DFT results

chalcopyrite ZnGeAs2 (I-42d), Na substituting for Zn, 1 in 8
functional: r2SCAN meta-GGA
ΔE_sub: 1.40 eV

TiCu2Al (Fm-3m), Ni substituting for Cu, 1 in 16
functional: DFT (PBEsol)
ΔE_sub: -0.75 eV

hexagonal ScTe (scandium monotelluride) (P63/mmc, hexagonal), Mn atom occupying a Sc lattice site (Mn_Sc), 1/16 substitution
functional: r2SCAN meta-GGA
ΔE_sub: 1.70 eV

tetragonal CrFeRh14 intermetallic (P4/mmm, tetragonal), Cu atom occupying a Rh lattice site (Cu_Rh) (site 2 of 5), 1/28 substitution
functional: DFT (PBEsol)
ΔE_sub: -0.05 eV

tetragonal In3AgP2Te2 (P-4m2, tetragonal), Ge atom occupying an In lattice site (Ge_In) (next to 2 P and 2 Te), 1/12 substitution
functional: PET-OMat-S+D3(BJ) (machine-learned potential)
ΔE_sub: 0.97 eV

ThSi2-type yttrium disilicide, Sb atom occupying a Si lattice site (Sb_Si), 1/36 substitution
functional: r²SCAN+SOC
remark: doubtful
ΔE_sub: 1.17 eV

InAlAsSb (R3m), Ge substituting for Al, 1 in 7
functional: WC
remark: doubtful: it includes the strain energy of another functional's geometry
ΔE_sub: 1.26 eV

In2Al5As7 (R3m), Hg substituting for In (site 1 of 2), 1 in 6
functional: r2SCAN meta-GGA
ΔE_sub: 1.49 eV

rhombohedral Al6Ge5 (aluminum germanide) (R-3c, rhombohedral), Si atom occupying an Al lattice site (Si_Al), 1/24 substitution
functional: PBEsol+D3(BJ)
remark: doubtful: it includes the strain energy of another functional's geometry
ΔE_sub: 0.77 eV

tetragonal Ti2Ni2Ag intermetallic (P4/mbm, tetragonal), Zr atom occupying a Ti lattice site (Zr_Ti), 1/12 substitution
functional: r²SCAN+SOC
ΔE_sub: -0.02 eV

monoclinic Y2Al3Si2 (yttrium aluminum silicide) (C2/m, monoclinic), Zr atom occupying an Y lattice site (Zr_Y), 1/8 substitution
functional: r²SCAN+SOC
remark: doubtful: it includes the strain energy of another functional's geometry
ΔE_sub: 0.21 eV

cubic Rh3Bi2S2 (rhodium bismuth sulfide) (I213, cubic), Se atom occupying a S lattice site (Se_S), 1/8 substitution
functional: r²SCAN+SOC
remark: doubtful: it includes the strain energy of another functional's geometry
ΔE_sub: 0.22 eV

orthorhombic Ti5Ge2Si (Fmmm, orthorhombic), Bi atom occupying a Si lattice site (Bi_Si), 1/4 substitution
functional: r2SCAN meta-GGA
ΔE_sub: 0.92 eV

monoclinic Hg3Se2Te (Cc, monoclinic), As atom occupying a Te lattice site (As_Te), 1/6 substitution
functional: DFT (PBEsol)
ΔE_sub: 0.89 eV

orthorhombic SrSnS2 (strontium tin sulfide) (Pmc21, orthorhombic), P atom occupying a S lattice site (P_S) (next to 4 Sn and 2 Sr), 1/16 substitution
functional: rMS-RPBEl
remark: doubtful: it includes the strain energy of another functional's geometry
ΔE_sub: 1.52 eV

rhombohedral Zn5HgS4Te2 (R3, rhombohedral), Cl atom occupying a S lattice site (Cl_S) (site 1 of 2), 1/8 substitution
functional: MACE-MPA-0 (machine-learned potential)
ΔE_sub: -0.21 eV

orthorhombic Y2FePt3Si4 (yttrium iron platinum silicide) (C222, orthorhombic), La atom occupying an Y lattice site (La_Y), 1/6 substitution
functional: MACE-MPA-0 (machine-learned potential)
ΔE_sub: 0.09 eV

Al7P3As4 (R3m), Cd substituting for Al (site 2 of 7), 1 in 21
functional: PET-OMat-S (machine-learned potential)
ΔE_sub: 1.36 eV

tetragonal Nb2MnPd intermetallic (P4/mmm, tetragonal), Cu atom occupying a Pd lattice site (Cu_Pd), 1/8 substitution
functional: r2SCAN meta-GGA
ΔE_sub: 1.08 eV

trigonal HfSi2C3 (P3m1, trigonal), Ta atom occupying a Si lattice site (Ta_Si) (site 3 of 4), 1/16 substitution
functional: WC
remark: doubtful: it includes the strain energy of another functional's geometry
ΔE_sub: 1.49 eV

hexagonal BaPd2Al3 intermetallic (P6/mmm, hexagonal), Ni atom occupying a Pd lattice site (Ni_Pd), 1/12 substitution
functional: r²SCAN+rVV10
ΔE_sub: 1.04 eV

Ru2RhCo2Al5 (P1), Pt substituting for Co (14-fold site), 1 in 6
functional: HSE06 hybrid DFT
ΔE_sub: -2.00 eV

tetragonal La3ScZn4 intermetallic (P4/mmm, tetragonal), Zr atom occupying a Sc lattice site (Zr_Sc), 1/4 substitution
functional: DFT (PBEsol)
ΔE_sub: 0.28 eV

hexagonal NaH3PNO3 (P63, hexagonal), Sr atom occupying a Na lattice site (Sr_Na), 1/6 substitution
functional: vdW-DF-C09
remark: doubtful: it includes the strain energy of another functional's geometry
ΔE_sub: 1.19 eV

monoclinic Ca6IrAg5 intermetallic (C2/m, monoclinic), Cd atom occupying an Ag lattice site (Cd_Ag) (next to 8 Ca), 1/15 substitution
functional: DFT-LDA
remark: doubtful: it includes the strain energy of another functional's geometry
ΔE_sub: 0.03 eV

stannite Cu2CdGeSe4 (I-42m), Li substituting for Cd, 1 in 4
functional: MACE-MPA-0 (machine-learned potential)
ΔE_sub: -0.96 eV

monoclinic Sn4Ge4S3Se5 (Pm, monoclinic), P atom occupying a S lattice site (P_S) (site 2 of 3), 1/6 substitution
functional: r2SCAN meta-GGA
remark: doubtful: it includes the strain energy of another functional's geometry
ΔE_sub: 1.52 eV

CaCu2O4 (Pmna), Cd substituting for Cu, 1 in 8
functional: r2SCAN meta-GGA
remark: doubtful: two programs disagree under PBEsol
ΔE_sub: 0.69 eV

monoclinic Ni4Al intermetallic (C2/m, monoclinic), Sn atom occupying an Al lattice site (Sn_Al), 1/6 substitution
functional: HSE06 hybrid DFT
ΔE_sub: 0.97 eV

rhombohedral Mg3RuO6 (magnesium ruthenium oxide) (R-3, rhombohedral), Fe atom occupying a Ru lattice site (Fe_Ru) (site 2 of 2), 1/4 substitution
functional: r2SCAN meta-GGA
ΔE_sub: 0.07 eV

tetragonal AlCu2BSe4 (I-4, tetragonal), Ni atom occupying a B lattice site (Ni_B), 1/4 substitution
functional: r²SCAN+rVV10
ΔE_sub: 0.04 eV

TiCoPtAl (I-4m2), V substituting for Ti, 1 in 8
functional: DFT (PBEsol)
ΔE_sub: 1.07 eV